First-principles data

DFT (PBEsol) gives the (10-10) surface plane of Zr3Ti3Ge2Si in P-62m, No. 189 (6.1 Å slab) a density of states N(E) averaged over approximately EF ± 0.2 eV of 1.334 states/eV per atom.
DFT-LDA gives a (001) film of Sr3Rh4Zn2 (thickness ≈ 8 Å, indices referred to the ordered cell) a density of states N(E) averaged over approximately EF ± 0.2 eV of 1.008 states/eV per atom.
r²SCAN+SOC gives the (100) surface plane of Rh3GeBi2 in Cmc2_1, No. 36 (17.4 Å slab) a density of states N(E) averaged over approximately EF ± 0.2 eV of 0.579 states/eV per atom.
DFT (PBEsol) gives the (010) surface plane of Sr2PdAg in P2_1/m, No. 11 (4.6 Å slab) (remark: doubtful) a density of states N(E) averaged over approximately EF ± 0.2 eV of 0.633 states/eV per atom.
DFT (PBEsol) gives a (100) film of RuB2 (about 10 Å thick, with iridium in place of the outermost ruthenium) a density of states N(E) averaged over approximately EF ± 0.2 eV of 0.266 states/eV per atom.
DFT (PBEsol) predicts that YVGe in P4/nmm, No. 129 has a density of states N(E) averaged over approximately EF ± 0.2 eV of 0.731 states/eV per atom, a spin polarization near EF of 19.53 % and a largest single-site spin moment (m_max) of 0.207 μB.
r2SCAN meta-GGA gives the (010) surface of W3B in Cmcm (13.8 Å film) a density of states N(E) averaged over approximately EF ± 0.2 eV of 0.578 states/eV per atom.
r2SCAN meta-GGA predicts that the (10-10) surface plane of HfPdAs in P-62m, No. 189 (23.0 Å slab) has a density of states N(E) averaged over approximately EF ± 0.2 eV of 0.578 states/eV per atom.
r²SCAN+rVV10 predicts that Ti4C3O in R-3m, No. 166 has a density of states N(E) averaged over approximately EF ± 0.2 eV of 0.385 states/eV per atom.
DFT-LDA gives the (100) surface of SrMnSi in P4/nmm (7.9 Å film) a density of states N(E) averaged over approximately EF ± 0.2 eV of 0.812 states/eV per atom, a spin polarization near EF of 0.05 % and a largest single-site spin moment (m_max) of 1.938 μB.
DFT-LDA gives the (100) surface of Ta4W in I4/m (7.3 Å film) a density of states N(E) averaged over approximately EF ± 0.2 eV of 0.989 states/eV per atom.
DFT (PBEsol) predicts that the (100) surface plane of Ti2NiAl in I4/mmm, No. 139 (10.3 Å slab) has a density of states N(E) averaged over approximately EF ± 0.2 eV of 1.069 states/eV per atom.
r2SCAN meta-GGA predicts that InGa3N2As2 in Cm, No. 8 has a density of states N(E) averaged over approximately EF ± 0.2 eV of 0.159 states/eV per atom.
HSE06 hybrid DFT gives the (110) surface plane of Sc5Ir4Pd in P4/mmm, No. 123 (4.5 Å slab) (remark: doubtful) a density of states N(E) averaged over approximately EF ± 0.2 eV of 0.303 states/eV per atom.
HSE06 hybrid DFT gives WCo in R-3m, No. 166 a density of states N(E) averaged over approximately EF ± 0.2 eV of 0.577 states/eV per atom, a spin polarization near EF of -11.98 % and a largest single-site spin moment (m_max) of 1.968 μB.
HSEsol predicts that the (0001) surface plane of Ag3CuIn3 in P6_3/mmc, No. 194 (11.2 Å slab) has a density of states N(E) averaged over approximately EF ± 0.2 eV of 0.326 states/eV per atom.
HSE06 hybrid DFT predicts that the (010) surface plane of Au8CuGe2 in C2/m, No. 12 (16.0 Å slab) has a density of states N(E) averaged over approximately EF ± 0.2 eV of 0.247 states/eV per atom.
DFT (PBEsol) predicts that InSn3Bi in P2_1/m, No. 11 has a density of states N(E) averaged over approximately EF ± 0.2 eV of 0.522 states/eV per atom, a Hill shear modulus of 10.87 GPa, an E_Hill of 30.26 GPa, a ν (Hill average) of 0.391, a longitudinal acoustic velocity (polycrystalline average) of 2.709 km s⁻¹ and a transverse sound velocity vt of the polycrystalline aggregate of 1.144 km s⁻¹.
DFT (PBEsol) predicts that EuPdGe3 in I4mm (remark: doubtful) has a density of states N(E) averaged over approximately EF ± 0.2 eV of 0.677 states/eV per atom and a spin polarization near EF of 47.55 %.
r2SCAN meta-GGA gives the (111) surface of Co3Pd in Pm-3m (4.1 Å film) a density of states N(E) averaged over approximately EF ± 0.2 eV of 0.897 states/eV per atom, a spin polarization near EF of -63.26 % and a largest single-site spin moment (m_max) of 2.051 μB.
HISS gives the (001) surface plane of Hf2V2C3 in C2/m, No. 12 (5.0 Å slab) a density of states N(E) averaged over approximately EF ± 0.2 eV of 0.445 states/eV per atom.
HSE06 hybrid DFT gives the (11-20) surface plane of Sr2P in R-3m, No. 166 (11.1 Å slab) a density of states N(E) averaged over approximately EF ± 0.2 eV of 0.240 states/eV per atom.
r²SCAN+D3(BJ)-ATM+SOC predicts that the (10-10) surface plane of PtCu2 in P-3m1, No. 164 (6.9 Å slab) has a density of states N(E) averaged over approximately EF ± 0.2 eV of 0.550 states/eV per atom.
DFT (PBEsol) predicts that Fe3Pt2Pd in P4/mmm, No. 123 has a density of states N(E) averaged over approximately EF ± 0.2 eV of 0.636 states/eV per atom, a spin polarization near EF of -43.87 %, a Hill shear modulus of 105.1 GPa, an E_Hill of 272.1 GPa, an elastic stiffness constant C11 of 418.9 GPa and an elastic stiffness constant C12 of 81.80 GPa.
DFT (PBEsol) predicts that a (001) film of MoSi2 (about 8 Å thick, with As for the outermost Si) has a density of states N(E) averaged over approximately EF ± 0.2 eV of 0.713 states/eV per atom.
HSE06 hybrid DFT gives the (110) surface plane of V5Cr4 in I4/mmm, No. 139 (18.4 Å slab) a density of states N(E) averaged over approximately EF ± 0.2 eV of 0.682 states/eV per atom.
rVV10 gives HfGe2 in Cmcm, No. 63 a density of states N(E) averaged over approximately EF ± 0.2 eV of 0.290 states/eV per atom.
DFT (PBEsol) gives RhNiAl2 in Fm-3m, No. 225 a density of states N(E) averaged over approximately EF ± 0.2 eV of 0.599 states/eV per atom and a mean Fermi speed of 4.930 10⁵ m/s.
vdW-DF3-opt1 gives a (0001) film of MoRu2 (roughly 13 angstroms thick) a density of states N(E) averaged over approximately EF ± 0.2 eV of 1.009 states/eV per atom.
DFT-LDA gives CoSe in R-3m, No. 166 a density of states N(E) averaged over approximately EF ± 0.2 eV of 0.979 states/eV per atom and a mean Fermi speed of 2.999 10⁵ m/s.
r2SCAN meta-GGA predicts that the (001) surface plane of Pt3Si in Pnma, No. 62 (5.5 Å slab) has a density of states N(E) averaged over approximately EF ± 0.2 eV of 0.664 states/eV per atom.
HSE06 hybrid DFT gives the (100) surface of LaSc2Rh9 in C2/m (12.6 Å film) a density of states N(E) averaged over approximately EF ± 0.2 eV of 0.566 states/eV per atom.